BaPbZr2O6 (P4/mmm, #123) was studied in DFT (PBEsol) (remark: doubtful), where its hole mass (harmonic mean over directions) equals 1.516 m_e.

cubic double perovskite Sr2AlSbO6 (uniaxially strained by +1.5% along [110]) was studied in DFT (PBE) (remark: doubtful), where its hole mass (harmonic mean over directions) equals 0.968 m_e.

cadmium hafnate (CdHfO3) (C2/m, #12) was studied in r2SCAN meta-GGA, where its hole mass (harmonic mean over directions) equals 1.569 m_e.

A sheet of Hf2Se3S (-1.6% uniaxial strain along a shortest lattice vector) was studied in revTPSS, where its hole mass (harmonic mean over directions) equals 0.174 m_e.

Within r2SCAN meta-GGA, Ba2ZrTiO6 (P4/mmm, #123) (uniaxially strained by -1% along [001]) (remark: doubtful) is found to have a hole mass (harmonic mean over directions) of 1.340 m_e.

SI (Aea2, #41) (cell parameters taken from SBr) was studied in r²SCAN+D3(BJ), where its hole mass (harmonic mean over directions) equals 0.558 m_e.

WMoSeTe3 (P3m1, #156) (-0.5% biaxial strain parallel to (0001)) was studied in DFT-LDA (remark: doubtful), where its hole mass (harmonic mean over directions) equals 1.518 m_e.

Be3ZnO4 (Amm2, #38) (uniaxially strained by +2.25% along [010]) was studied in r2SCAN meta-GGA, where its hole mass (harmonic mean over directions) equals 1.367 m_e.

CdZnSe2 (P-4m2) was studied in DFT (PBE), where its hole mass (harmonic mean over directions) equals 0.169 m_e.

Within DFT (PBE), CsKGe2Cl6 (P4/mmm, #123) is found to have a hole mass (harmonic mean over directions) of 0.063 m_e.

KF (Fm-3m) (at 5 GPa) was studied in DFT (PBE) (remark: doubtful), where its hole mass (harmonic mean over directions) equals 2.429 m_e.

In5GaAl2N8 (Cm, #8) (-3.6% biaxial strain parallel to (001)) was studied in r2SCAN meta-GGA, where its hole mass (harmonic mean over directions) equals 0.397 m_e, its energy relative to the unstrained cell equals 32.06 meV/atom and its mean in-plane stress, positive in tension equals -10.59 GPa.

YAl2InN4 (I-4m2, #119) was studied in DFT (PBEsol), where its hole mass (harmonic mean over directions) equals 0.357 m_e.

Within DFT (PBE), scandium orthotantalate (ScTaO4) (P-4m2, #115) is found to have a hole mass (harmonic mean over directions) of 1.304 m_e.

Within r2SCAN meta-GGA, hexagonal cadmium monosulfide is found to have a hole mass (harmonic mean over directions) of 0.404 m_e and a melting point of 1554 K. Experiment gives CdS (P63mc) a hole mass of 0.8 m_e (density-of-states) and a melting point of 1750 K (wurtzite, under pressure above 3.85 bar).

Within DFT (PBEsol), ordered Ge0.5Si0.5O2 (I-4, #82) (remark: doubtful) is found to have a hole mass (harmonic mean over directions) of 5.033 m_e.

Within DFT (PBE), ordered W0.5Mo0.5O3 (Amm2, #38) (sheared by +3.38% between the [010] and [001] axes) (remark: doubtful) is found to have a hole mass (harmonic mean over directions) of 1.609 m_e.

Within r2SCAN meta-GGA, HfSiO4 (Ima2) (+1% uniaxial strain along [100]) (remark: doubtful) is found to have a hole mass (harmonic mean over directions) of 2.323 m_e.

Within DFT-LDA, ordered Ga0.5Al0.5P (P3m1, #156) (+2.4% biaxial strain parallel to (11-20)) is found to have a hole mass (harmonic mean over directions) of 0.281 m_e, an energy relative to the unstrained cell of 13.28 meV/atom and a mean in-plane stress, positive in tension of 4.357 GPa.

SnSi2O6 (C222, #21) (+3% biaxial strain parallel to (100)) was studied in DFT (PBE) (remark: doubtful), where its hole mass (harmonic mean over directions) equals 2.234 m_e and its energy relative to the unstrained cell equals 10.38 meV/atom.

Mo4S3Se2Te3 (Pm) was studied in GLLB-SC, where its hole mass (harmonic mean over directions) equals 1.492 m_e.

Within r2SCAN meta-GGA, PbHgS2 (P-4m2, #115) (remark: doubtful) is found to have a hole mass (harmonic mean over directions) of 1.006 m_e.

CuBiF4 (R-3m, #166) (at p = 5 GPa) was studied in DFT (PBE) (remark: doubtful), where its hole mass (harmonic mean over directions) equals 6.012 m_e.

Within TPSS, SnWO5 (Pmn21) is found to have a hole mass (harmonic mean over directions) of 2.389 m_e.

Within GLLB-SC, ordered Cd0.5Zn0.5Te (P3m1, #156) (uniaxially strained by +1.6% along [1-100]) is found to have a hole mass (harmonic mean over directions) of 0.243 m_e.

Within DFT (PBEsol), ordered Hf0.25Ti0.75O2 (Pm, #6) (+1% biaxial strain parallel to (001)) is found to have a hole mass (harmonic mean over directions) of 2.946 m_e, an energy relative to the unstrained cell of 0.327 meV/atom and a mean in-plane stress, positive in tension of 0.468 GPa.

InGa5N6 (Cm, #8) (+2% biaxial strain parallel to (001)) was studied in GLLB-SC, where its hole mass (harmonic mean over directions) equals 0.416 m_e.

rock-salt strontium monosulfide (Fm-3m, #225) was studied in r2SCAN meta-GGA, where its hole mass (harmonic mean over directions) equals 0.561 m_e and its melting point equals 2652 K. In experiments on SrS (Fm-3m), the melting point is 2226 °C (cubic).

TiO2 (P6222) was studied in DFT (PBEsol) (remark: doubtful), where its hole mass (harmonic mean over directions) equals 1.657 m_e. Experiment gives TiO2 (anatase, I41/amd) a hole mass of 0.8 m_e (298 K).

AuGaCl4 (C2/m, #12) was studied in DFT-LDA (remark: doubtful), where its hole mass (harmonic mean over directions) equals 3.094 m_e.

Within r2SCAN meta-GGA, defect chalcopyrite mercury selenogallate (I-4, #82) (-3% biaxial strain parallel to (110)) is found to have a hole mass (harmonic mean over directions) of 0.279 m_e, an energy relative to the unstrained cell of 12.16 meV/atom and a mean in-plane stress, positive in tension of -2.462 GPa.

Within DFT (PBEsol), Sc2CH2 (I-4m2, #119) is found to have a hole mass (harmonic mean over directions) of 0.543 m_e.